- vapor-phase conversion of IrCl3 into IrH(NH2)Cl3 via NH3 oxidative addition: r2SCAN-D4//ωB97X-D3(BJ) (remark: the same calculation in ωB97M-V missed its lab check on activation energies; strong spin-orbit coupling is left out) enthalpic barrier at 298 K from infinitely separated reactants along the triplet reaction path -37.9 kJ/mol
- gas-phase reaction Al(CH3CH(CH3)O)(CH3)2 + cyclo[CH2SiH2CH2SiH2] → Al(CH2SiH2CH2SiH2OCH(CH3)2)(CH3)2, second reactant: a molecular model of a carbosilane ring of two Si; surface modeled: a low-k organosilicate: PBE0-D3(BJ)//ωB97X-D3(BJ) (remark: not checked against measurements; another of the model's groups binds in the highest saddle, which may lie too low) 298 K activation enthalpy for the singlet channel measured from the separated-reactant asymptote -14.2 kJ/mol
- vapor-phase conversion of RhCl(CO)2 into RhH(CH3O)Cl(CO)2 via CH3OH oxidative addition: PW6B95-D3(BJ)//ωB97X-D3(BJ) (remark: the same calculation in ωB97M-V missed its lab check on activation energies) 298 K activation enthalpy for the singlet channel measured from the separated-reactant asymptote 77.3 kJ/mol
- gas-phase reaction ScEt3 → ScHEt2 + C2H4: CCSD(T)//PBE0-D3(BJ) (remark: not checked against measurements; the saddle lies below the separated products) one-step enthalpy of the transition state relative to the reactants at 298 K 75.9 kJ/mol
- vapor-phase conversion of Mo(CO)5 into Mo(SiH3)2(CO)5 via Si2H6 oxidative addition: PBE0-D3(BJ)//ωB97X-D3(BJ) (ωB97X-V for some structures) (remark: the same calculation in ωB97M-V missed its lab check on activation energies) 298 K activation enthalpy for the singlet channel measured from the separated-reactant asymptote -19.5 kJ/mol
- gas-phase reaction MgMe2 + NH3 → MgMe(NH2) + CH4: PBE0-D3(BJ) (remark: not checked against measurements; the barrier from the reactants' complex may be much higher) one-step barrier height in enthalpy at 298 K with respect to the free reactants 1.9 kJ/mol, entropy of the transition state relative to the separated reactants at 298 K and 1 bar, single step -131 J/(mol K)
- gas-phase reaction Ir(MeCp)(cod) → IrH(cod) + cyclo[C(CH2)CHCHCHCH], cod: 1,5-cyclooctadiene: rev-vdW-DF2//PBE0-D3(BJ) (remark: the same calculation in ωB97M-V missed its lab check on main-group barriers; the saddle lies below the separated products) Eyring activation enthalpy at 298 K (single step) 281.9 kJ/mol
- the gas-phase reaction In(nBu)Cl2 → InHCl2 + C4H8, C4H8: 1-butene: ωB97M(2)//PBE0-D3(BJ) (remark: not checked against measurements) one-step enthalpy of the transition state relative to the reactants at 298 K 187.6 kJ/mol
- gas-phase reaction BCl2(OMe) → BHCl2 + HCHO: CCSD(T)//PBE0-D3(BJ) (remark: not checked against measurements) one-step enthalpy of the transition state relative to the reactants at 298 K 281.9 kJ/mol
- gas-phase reaction SiMe3Cl + NH3 → SiMe2Cl(NH2) + CH4: ωB97M(2)//PBE0-D3(BJ) (remark: not checked against measurements; the barrier from the reactants' complex may be much higher) one-step barrier height in enthalpy at 298 K with respect to the free reactants 233.2 kJ/mol
- gas-phase reaction GeMe3(iPr) → GeHMe3 + propene: r2SCAN-D4//PBE0-D3(BJ) (remark: not checked against measurements) one-step enthalpy of the transition state relative to the reactants at 298 K 373.2 kJ/mol
- the gas-phase reaction SiH4 + H2S → SiH3(SH) + H2: CCSD(T)//PBE0-D3(BJ) (remark: not checked against measurements; the barrier from the reactants' complex may be much higher) one-step barrier height in enthalpy at 298 K with respect to the free reactants 211.6 kJ/mol
- the gas-phase reaction Hf(tBu)(OMe)3 → HfH(OMe)3 + Me2C=CH2: PBE0-D3(BJ) (remark: not checked against measurements) one-step enthalpy of the transition state relative to the reactants at 298 K 147.3 kJ/mol, entropy change from reactants to transition state at 298 K and 1 bar, one step -2 J/(mol K)
- gas-phase reaction InEt2(hmds) + H2O → InEt2(OH) + SiMe3(NHSiMe3), hmds: bis(trimethylsilyl)amido: ωB97M-V//PBE0-D3(BJ) (remark: not checked against measurements; the saddle lies below the separated products; the reactants first form a complex; the barrier from the reactants' complex may be much higher) one-step barrier height in enthalpy at 298 K with respect to the free reactants -22.8 kJ/mol, one-step Gibbs free energy barrier at 298 K and 1 bar relative to the separated reactants 27 kJ/mol, one-step Gibbs free energy barrier at 500 K and 1 bar relative to the separated reactants 60 kJ/mol, one-step Gibbs free energy barrier at 700 K and 1 bar relative to the separated reactants 92 kJ/mol
- the gas-phase oxidative addition Ru(chd)(CO)2 + NH3 → RuH(NH2)(chd)(CO)2, chd: 1,3-cyclohexadiene: ωB97M-V//ωB97X-D3(BJ) (remark: this method missed its lab check on activation energies; part of the path wasn't followed, so the barrier may be higher) 298 K activation enthalpy for the singlet channel measured from the separated-reactant asymptote 90.6 kJ/mol
- gas-phase reaction BiCl3 + H2O → BiCl2(OH) + HCl: ωB97M-V//PBE0-D3(BJ) (remark: not checked against measurements; the saddle lies below the separated products; the barrier from the reactants' complex may be much higher) one-step barrier height in enthalpy at 298 K with respect to the free reactants 36.3 kJ/mol, one-step Gibbs free energy barrier at 298 K and 1 bar relative to the separated reactants 78 kJ/mol, one-step Gibbs free energy barrier at 500 K and 1 bar relative to the separated reactants 107 kJ/mol, one-step Gibbs free energy barrier at 700 K and 1 bar relative to the separated reactants 136 kJ/mol
- the gas-phase protolysis Ir(MeCp)(chd) + HI → Ir(chd)I + MeCpH, MeCpH: 1-methylcyclopentadiene, chd: 1,3-cyclohexadiene: PW6B95-D3(BJ)//ωB97X-D3(BJ) (remark: the same calculation in ωB97M-V missed its lab check on activation energies; the saddle lies below the separated products) 298 K activation enthalpy for the singlet channel measured from the separated-reactant asymptote 74.9 kJ/mol
- gas-phase reaction SeBr2 + NH3 → SeBr(NH2) + HBr: r2SCAN-D4//PBE0-D3(BJ) (remark: not checked against measurements; the saddle lies below the separated products; the barrier from the reactants' complex may be much higher) one-step barrier height in enthalpy at 298 K with respect to the free reactants 15.0 kJ/mol
- gas-phase reaction SiCl3CH3 → SiCl2CH2 + HCl: PBE0-D3(BJ) (remark: the same calculation in ωB97M-V missed its lab check on main-group barriers; the saddle lies below the separated products) Eyring activation enthalpy at 298 K (single step) 330.7 kJ/mol, Eyring activation entropy at 298 K and 1 bar (single step) 12 J/(mol K)
- gas-phase reaction HfH4 + NH3 → HfH3(NH2) + H2: ωB97M-V//PBE0-D3(BJ) (remark: not checked against measurements; the reactants first form a complex; the barrier from the reactants' complex may be much higher) one-step barrier height in enthalpy at 298 K with respect to the free reactants -18.1 kJ/mol, one-step Gibbs free energy barrier at 298 K and 1 bar relative to the separated reactants 18 kJ/mol, one-step Gibbs free energy barrier at 500 K and 1 bar relative to the separated reactants 42 kJ/mol, one-step Gibbs free energy barrier at 700 K and 1 bar relative to the separated reactants 65 kJ/mol
- gas-phase protolysis Ir(acac)(cod) + HI → Ir(cod)I + Hacac, Hacac: acetylacetone (enol), acac: acetylacetonate, cod: 1,5-cyclooctadiene: r2SCAN-D4//ωB97X-D3(BJ) (remark: the same calculation in ωB97M-V missed its lab check on activation energies; the saddle lies below the separated products) 298 K activation enthalpy for the singlet channel measured from the separated-reactant asymptote 16.0 kJ/mol
- CoCl2 + SiH4 → Co(SiH3)Cl + HCl (silylation, gas phase): PBE0-D3(BJ)//ωB97X-D3(BJ) (remark: not checked against measurements; the saddle lies below the separated products) ΔH‡ for the quartet channel at T = 298 K referenced to the isolated reactants 105.7 kJ/mol
- gas-phase reaction Rh(C5Me5)(CO)2 + H2 → RhH(CO)2 + C5Me5H: ωB97M-V//PBE0-D3(BJ) (remark: not checked against measurements; the saddle lies below the separated products; oxidative addition wasn't searched) one-step barrier height in enthalpy at 298 K with respect to the free reactants 164.5 kJ/mol, one-step Gibbs free energy barrier at 298 K and 1 bar relative to the separated reactants 198 kJ/mol, one-step Gibbs free energy barrier at 500 K and 1 bar relative to the separated reactants 223 kJ/mol, one-step Gibbs free energy barrier at 700 K and 1 bar relative to the separated reactants 249 kJ/mol
- gas-phase ligand-exchange reaction MoCl5 + Si2H6 → MoHCl4 + SiH3SiH2Cl: ωB97M-V//ωB97X-D3(BJ) (remark: not checked against measurements) enthalpy of the doublet transition state relative to the separated reactants at 298 K 44.6 kJ/mol